Calculated properties

SrAu4Ag in F-43m | WC (remark: doubtful) | electronic density of states near the Fermi level (within about 0.2 eV): 0.399 states/eV per atom
TiAlCo2 in P4/mmm | AM05 (remark: doubtful: it includes the strain energy of another functional's geometry) | alloy formation enthalpy from the Pm$\bar{3}$m parent compounds TiCo and AlCo: -59.56 meV/atom
YNi$_{4}$In in F$\bar{4}$3m, cubic | r2SCAN | electronic density of states near the Fermi level (within about 0.2 eV): 0.678 states/eV per atom
Ba$_{2}$CN$_{2}$Br$_{2}$ in C2/m, monoclinic, -0.5% biaxial strain in the (001) plane | r2SCAN | strain energy: 0.184 meV/atom | avg. in-plane stress (+ = tension): -0.222 GPa
CoAuIn$_{3}$ in P3m1, trigonal | r2SCAN | phonon-limited basal-plane resistivity at room temperature: 9.525 μΩ·cm | ρ$_{ph}$(300 K) along c: 19.79 μΩ·cm | electron-phonon mass enhancement parameter λ: 0.164 | conduction-electron mean free path at room temperature: 17.66 nm
ordered Cd$_{0.4}$Mg$_{0.6}$S$_{0.2}$Te$_{0.8}$ in R3m, rhombohedral | r2SCAN (remark: without LO-TO splitting) | highest Γ-point phonon frequency: 287 cm^-1
SnPb$_{3}$Te$_{4}$ in Pm$\bar{3}$m, cubic | HSE06 | computed energy band gap: 0.41 eV
Sr$_{2}$PbSnO$_{6}$ in P2$_{1}$/c, monoclinic, at 12 GPa | r2SCAN | computed energy band gap: 2.16 eV
NaLa$_{2}$TaS$_{3}$O$_{3}$ in Pc, monoclinic | MACE-MPA-0+D3(BJ) (machine-learned potential) | formation energy from the elements: -2.50 eV per atom
nickel germanate (Ni$_{2}$GeO$_{4}$) in Fd$\bar{3}$m, cubic, at 12 GPa | HSE12s | total magnetic moment per atom: 0.57 μB per atom
Mg$_{2}$LaZn$_{2}$ in I4/mmm, tetragonal, -2% biaxial strain in the (110) plane | HISS+SOC | computed energy band gap: 0.00 eV
RbBa$_{2}$TaO$_{5}$ in Immm, orthorhombic, -1.6% biaxial strain in the (010) plane | r²SCAN+D3(BJ) | strain energy: 6.109 meV/atom | avg. in-plane stress (+ = tension): -3.540 GPa